Calculated properties

ωB97M-V/SMD//B3LYP-D4 with no outer waters run on aqueous-phase [Ru(C3H4N2)(H2O)5]3+, octahedral, doublet, ligand bound by 1 ring N, protonated at ring N; ligand, in any protonation state: imidazole finished: ligand ring N–Ru Wiberg bond order = 0.57, lowest Ru–H2O bond order (Wiberg) = 0.32, maximum Ru–OH₂ Wiberg bond index = 0.40
ωB97M-V/SMD//B3LYP-D4 with no outer waters run on aqueous-phase [Ru(CH3N5)(OH)(H2O)4]2+, octahedral, doublet, ligand bound by 1 ring N, protonated at ring N; ligand, in any protonation state: 5-aminotetrazolate finished: ligand ring N–Ru Wiberg bond order = 0.49, ruthenium–hydroxo Wiberg bond order (WBO) = 0.80, lowest Ru–H2O bond order (Wiberg) = 0.27, maximum Ru–OH₂ Wiberg bond index = 0.34